Computed values

Task: estimate the r2SCAN+rVV10 result for the (011) surface of antipolar orthorhombic (Pbca) HfO2 (long axis a, with water at a chemical potential of -1.5 eV from a free molecule's energy at 0 K, lowest termination found) (remark: this method missed its lab check).
Answer: surface energy 1.71 J/m²

Task: estimate the r2SCAN+rVV10 result for the (-101) surface of monoclinic (P21/c) Hf0.5Zr0.5O2 (with water at a chemical potential of -1.5 eV from a free molecule's energy at 0 K, lowest termination found) (remark: this method missed its lab check).
Answer: surface energy 1.59 J/m²